Computed values

crystal  space group  method  result
SrPdF$_{5}$  C2/c, monoclinic  r2SCAN  total magnetic moment per atom 0.00 μB/atom
Mn6Ge5  C2/m  r2SCAN  g(E$_{F}$) 0.45 per eV per atom
Sc$_{8}$CAs$_{3}$Se$_{3}$  R$\bar{3}$m, rhombohedral  r2SCAN  Sc–C nearest-neighbor distance 2.33 Å; Sc–As nearest-neighbor distance 2.64 Å; Sc–Se nearest-neighbor distance 2.75 Å
RbAl(SeO4)2  P-3m1  r²SCAN shifted to the HSE06 gap  ordinary index n$_{o}$ at 589 nm (E ⊥ c) 1.62; RI at 589 nm (along c) 1.61
Hf4Ti2Al3N3  C2/c  r2SCAN  Fermi-level density of states g(E$_{F}$) in the presence of SOC 0.37 per eV per atom; atomization energy per atom with SOC 6.08 eV/atom
CaAgSnTe$_{3}$  P2$_{1}$/m, monoclinic  r²SCAN+rVV10  minimum Ag–Ag interatomic distance 2.77 Å; Ag–Te nearest-neighbor distance 2.84 Å; Sn–Te nearest-neighbor distance 3.01 Å; Ca–Te nearest-neighbor distance 3.23 Å
Ti$_{3}$NS$_{3}$  P2$_{1}$/m, monoclinic  r2SCAN  unscreened intraband plasma energy 2.29 eV; minimum unscreened ħω_p over polarizations 0.78 eV; lowest plasmon energy 21.52 eV; α$_{s}$ (opaque sample) 54 %; visible light transmittance of a 10 nm film 35 %; energy width ΔE of the hyperbolic window 0.01 eV
LiAcPuO$_{5}$  C2/c, monoclinic  r²SCAN shifted to the HSE06 gap  calculated absorption threshold measured from the band-gap energy 0.07 eV; threshold energy for direct absorption of 10 per micrometer 2.84 eV; α at 589 nm (direct transitions only) 0.00 per μm; ideal solar conversion efficiency of a 0.5 micron thick PV cell without phonon-assisted absorption 5.7 %
C$_{17}$H$_{19}$ClN$_{2}$S  Pc, monoclinic  r²SCAN+rVV10  hole effective mass along a* 11 mₑ; hole effective mass along the c axis 26 mₑ
Y$_{2}$Pt$_{4}$Ga$_{3}$Si  P$\bar{4}$m2, tetragonal  r2SCAN  ε$_{2}$^inter(0.5 eV) 80; ε$_{2}$^inter(0.75 eV) 60; ε$_{2}$^inter(1 eV) 45; ε$_{2}$^inter(1.25 eV) 35; ε$_{2}$^inter(1.5 eV) 23; ε$_{2}$^inter(2 eV) 14
La$_{2}$Rh$_{6}$SnB  R$\bar{3}$m, rhombohedral  r2SCAN  ε$_{2}$^inter(0.5 eV) 59; ε$_{2}$^inter(0.75 eV) 53; ε$_{2}$^inter(1 eV) 50; ε$_{2}$^inter(1.25 eV) 37; ε$_{2}$^inter(1.5 eV) 32; ε$_{2}$^inter(2 eV) 21
RbSr$_{2}$Cr$_{2}$F$_{11}$  I4/mmm, tetragonal  r²SCAN+U  CBM effective mass 4.80 mₑ
Ag$_{14}$Mn$_{2}$Se$_{9}$  P$\bar{3}$, trigonal  r2SCAN  4d orbital population per Ag atom (occupied states) 9.9; silver 4d band centre (filled states only, Fermi level at zero) -4.00 eV; 3d orbital population per Mn atom (occupied states) 5.4; manganese 3d band centre (filled states only, Fermi level at zero) -3.15 eV; 4p orbital population per Se atom (occupied states) 4.9; selenium 4p band centre (filled states only, Fermi level at zero) -3.35 eV
Ba$_{3}$PbO$_{4}$  C2/m, monoclinic  r2SCAN  calculated E$_{g}$^dir 3.17 eV; calculated E$_{g}$ (with SOC) 2.53 eV
C4H2Cl2N2S  P21/c  r²SCAN+rVV10  energy offset between the first and second valence bands 0.00 eV
Cs$_{3}$GaAs$_{2}$  P2$_{1}$/c, monoclinic  r²SCAN+rVV10  energy offset between the first and second valence bands 0.00 eV